ωB97X-D3(BJ) gives the protonolysis reaction Ta(CH₃)₃Cl₂(g) + PH₃(g) → Ta(CH₃)₂(PH₂)Cl₂(g) + CH₄(g) a Ta-P distance (new bond, first product) of 2.51 Å, a Ta–P Mayer bond order in the first product (new bond) of 1.14, a Hirshfeld charge of Ta in the first product of 0.61 e, a H-C bond length in the second product (bond formed by the reaction) of 1.10 Å and a BO_Mayer(H–C) of the new bond in product 2 of 1.00.